Compound, System, Functional, Electronic energy of the quintet relative to the triplet [eV]
gaseous Co(tBu-dad)2⁺, "triplet, cation of: bis(1,4-di-tert-butyl-1,4-diazabutadiene)cobalt", B2GP-PLYP-D3(BJ)//ωB97X-D3(BJ), 0.27